Mg segregated at the Σ5 (310)[001] symmetric tilt grain boundary in bcc W, solute on the W site 2.1 Å away from the interface plane, boundary area of 0.79 nm² per solute atom by DFT (r2SCAN) (remark: this method missed its lab check) → energy change on moving the solute from a substitutional site in bulk W to the segregation site -0.04 eV